Computed values

formula; system; method; remark; result
gaseous VO(OH)⁻; quartet, anion of: hydroxooxovanadium; ωB97X-D3(BJ); -; "harmonic vibrational frequency of mode 1 of 6 (ascending order) 152 cm-1; harmonic vibrational frequency of mode 2 of 6 (ascending order) 256 cm-1; harmonic vibrational frequency of mode 3 of 6 (ascending order) 398 cm-1; harmonic vibrational frequency of mode 4 of 6 (ascending order) 585 cm-1; harmonic vibrational frequency of mode 5 of 6 (ascending order) 934 cm-1; harmonic vibrational frequency of mode 6 of 6 (ascending order) 3966 cm-1"
otherwise H-covered Ge(001)-2×1, with its top layer of Si; "band of the bend of H bonded to two Si (mixed with the bend of SiH bonded to two Ge; the higher in wavenumber of 2 such; one mode per cell) at the reacting site after the step Cl* + H* → HCl(g) (with both atoms from the first of two neighbouring top atoms that aren't dimerised (SiH-Cl and SiH-H); each site atom also has an outer H), 2.6 nm² cell"; r2SCAN+rVV10; the product may have lower forms; "harmonic normal-mode frequency 770 cm-1; harmonic wavenumber after deuteration (H → D) 567 cm-1"